Formula  Case  Functional  Remark  Result
amorphous SrTiO3 network  reaction Ti-O + NH3 → Ti-NH2 + H-O of one molecule with one Ti-O bond, one representative bond, r = 1.78 Å, attacked atom Ti (neighbors O ×4), leaving atom O (neighbors Ti ×1, Sr ×3, angles to the bond 99°/108°/133°)  rev-vdW-DF2 on r2SCAN+rVV10 geometries  barely checked against measurements; a learned potential made the glass; other bonds change too; probably about 0.2 eV too low, to judge by coupled cluster on molecules; the search is unsure in glasses with a metal; includes the molecule's move from another atom, where it may react more easily; the attacked bond doesn't fully break  Ea (from the molecule's lowest state next to the bond) 1.54 eV
hydroxylated monoclinic ZrO2(-111) surface bearing 4.5 bridging OH per nm²  reaction O-H* + Zr(NEt2)4 → O-Zr(NEt2)3* + HNEt2 (first ligand exchange), 1.33 nm² supercell  RPBE//r2SCAN+rVV10  r2SCAN+rVV10 missed its lab check on barriers; a barrierless path may exist  barrier height ΔE‡ referenced to the adsorbed reactant state 0.37 eV; saddle-point energy relative to the reactant asymptote 1.56 eV; E(TS) − E(adsorbed products) 0.37 eV
F-terminated Si(110) (one F per surface Si atom)  etch step F2(g) → F (on the site's own Si and its neighbour Si) + F (on the site's own Si), with the surface's Si-Si parted (the first reaction of F2 near the Si-Si back bond of (*Si)(*SiF)SiF2; once the site has reacted with 1 F2), 1.25 nm² surface cell  rev-vdW-DF2//r2SCAN+rVV10  r2SCAN+rVV10 missed its lab check on barriers; another bond may react more easily  ΔE‡ relative to the adsorbed reactants 0.01 eV; saddle-point energy relative to the separated-reactant asymptote -0.11 eV; reverse barrier 6.58 eV; overall reaction barrier, taken as the greatest climb from any state to one after it 0.01 eV
(101)-oriented α-cristobalite SiO2 with 4.9 single surface silanol groups per square nanometer  etch step (*NH)Si(CH3)3 + HF(g) → *NH2 + SiF(CH3)3(g) (HF breaking the last Si-N back bond), 1.63 nm² surface cell  HSE06-D3(BJ)//r2SCAN+rVV10  r2SCAN+rVV10 missed its lab check on barriers; a higher saddle may lie on the way; the saddle covers only a later part of the step  ΔE‡ relative to the adsorbed reactants 0.64 eV; saddle-point energy relative to the separated-reactant asymptote -0.14 eV; max(E_later − E_earlier) over all pairs of states on the reaction pathway, desorption included 0.64 eV